Simulation summary

According to r²SCAN, ordered Ge-for-Si substitution (1 per 8 Si sites) in silicon [Fd3̄m] (neutral Si7Ge cell of symmetry P-43m, in tension along [111], other stresses relaxed) has a transverse strain (along [1-10], at 1% tensile strain) of -0.2 %, a transverse strain (along [1-10], at 2.5% tensile strain) of -0.4 %, a transverse strain (along [1-10], at 5% tensile strain) of -0.7 %, a transverse strain (along [1-10], at 7.5% tensile strain) of -1.0 %, a transverse strain (along [1-10], at 10% tensile strain) of -1.2 % and a transverse strain (along [1-10], at 12.5% tensile strain) of -1.3 %.
According to scalar-relativistic r2SCAN, an isolated N⁰–Co⁰ atom pair (lowest electronic state found) has a highest occupied orbital energy (0.125 Å apart) of -6.27 eV, a highest occupied orbital energy (0.15 Å apart) of -6.36 eV, a highest occupied orbital energy (0.2 Å apart) of -5.78 eV, a highest occupied orbital energy (0.25 Å apart) of -5.68 eV, a highest occupied orbital energy (0.3 Å apart) of -5.84 eV and a highest occupied orbital energy (0.35 Å apart) of -6.00 eV.
At the transition-state theory on rev-vdW-DF2//r2SCAN+rVV10 level, the reaction HfCp(NMe2)3 → C11H22HfN3* + H* (by C-H scission; HfCp(NMe2)3 = (cyclopentadienyl)tris(dimethylamido)hafnium) at a full inhibitor layer of butylphosphonic acid (bound by BuPO3H2 → PC4H10O3* + ½ H2; 5.4 per nm²) on bare Cu(111) (1.48 nm² cell, gas at 10 Pa) (remark: not checked against measurements; a surface atom is drawn up, over an unknown barrier; from a constrained structure, not a true saddle; the final products' energy is unknown; the inhibitors move aside, over an unknown barrier; with estimated vibrations) shows a log10 of the net rate per site in s⁻¹, ignoring competing reactions (150 °C) of -42.1, a log10 of the net rate per site in s⁻¹, ignoring competing reactions (250 °C) of -34.6 and a log10 of the net rate per site in s⁻¹, ignoring competing reactions (350 °C) of -29.4.
According to PBEsol ΔSCF on r2SCAN+rVV10 geometries, a surface Ru atom (bonded to 9 Ru, and to O of the adsorbate; level with the adsorbate-free surface's top heavy atom) beside intact adsorbed H2O on bare Ru(0001) (coverage 0.99 per nm²) has a core-level Ru 3d5/2 binding energy (from the Fermi level, calibrated to one measured line) of 279.85 eV and a core-level Ru 3d5/2 binding-energy shift (relative to the substrate's own line) of -0.14 eV.
At the PBEsol on HSE06 geometries level, interstitial Ta in beta-Si3N4 [P63/m] (charge -2, spin 1/2, about C1 symmetry, nucleus: Si with 4 N at 1.80 to 1.95 Å and 1 Ta at 2.46 Å, 2.46 Å from the atom with the most spin) (remark: a lower, rearranged state exists) shows a net spin on the atom (in its Voronoi cell) of 0.011 electrons.
At the BEEF-vdW on rescaled rev-vdW-DF2 geometries level, molybdenum incorporated at one Si lattice site 1.5 Å beneath the IrSi(011) surface (Si-terminated) (axes b < a < c) (remark: the same calculation in rev-vdW-DF2 missed its lab check on pure metals; a whole plane shifted sideways, so it may depend on the slab's size) shows a substitution energy (Mo taken from solid Mo, Si returned to solid Si) of 2.18 eV.
According to r²SCAN, interstitial H in amorphous Ga-Zn oxide (Ga:Zn = 2:1) (168-atom sample no. 1) (remark: a learned potential made the glass; not checked against measurements) has a mean energy over all O sites, relative to the most stable form found (charge +1) of 0.73 eV and a standard deviation of the energy over all O sites (charge +1) of 0.42 eV.
According to transition-state theory on r2SCAN+rVV10 with PBEsol's prefactor, Rh/Rh(111), single adatom at a B-type step with alternating Rh and Ag edge atoms (remark: this method missed its lab check on barriers; the adatom is metastable, as it's lower once it enters or rearranges the surface; the slab's magnetism may be an artefact; the added element's arrangement is assumed) has a rate per path of hopping on the terrace (25 °C) of 1.2e+08 s⁻¹, a rate per path of hopping on the terrace (100 °C) of 8.8e+08 s⁻¹, a rate per path of hopping on the terrace (250 °C) of 8.2e+09 s⁻¹ and a rate per path of hopping on the terrace (400 °C) of 2.8e+10 s⁻¹.
According to r²SCAN, N solute at the Σ9 (114)[11̄0] STGB in bcc Mo (interstitial, 2.37 solute atoms per nm²) has a shortest N-Mo distance of 2.16 Å, a Bader charge of the N solute of -1.51 e and an expansion normal to the boundary, relative to the clean one of 0.09 Å.
According to LAK on r2SCAN geometries, an O atom (bonded to 2 In, 1 Ga and 1 Zn; 3.38 Å from the defect) at an O vacancy (charge 0; the missing O was bonded to 3 In; nearest metals In at 1.7 Å, In at 2.1 Å, In at 2.4 Å, Ga at 2.9 Å and Ga at 3.5 Å) in amorphous InGaZnO4 (cooled at 3 K/ps) (remark: such values missed their lab check; a learned potential made the glass) has a quadrupole coupling C_Q of ¹⁷O of -1.67 MHz.
According to rev-vdW-DF2//r2SCAN+rVV10, the reaction Hf(NMe2)2* + F* + HNMe2(g) → Hf(NMe2)3* + HF(g) at a top Hf atom (originally bonded to 5 F and 1 O) on a-HfO₂ with an areal fluorine density of 6.7×10¹⁴ cm⁻² (1.19 nm² cell) (remark: not checked against measurements; one patch of a glass that a learned potential made; the surface is metastable, as it has a lower form) has a reaction energy of the ligand's uptake of 1.30 eV.
According to GGA-PBEsol, polar o-HfO₂ with 6.25% of the cations replaced by Si ((111) film at +1% biaxial strain, one quasi-random Hf30Si2O64 cell, uniform polarization reversal with oxygen crossing the cation planes, through Pbcm) (remark: not checked against measurements) has a switching barrier of 206.8 meV per formula unit, an energy of the reversed state relative to the start, with the dopants left in place of 4.4 meV per formula unit and a spontaneous polarization (half the charge switched along c) of 82.6 μC/cm².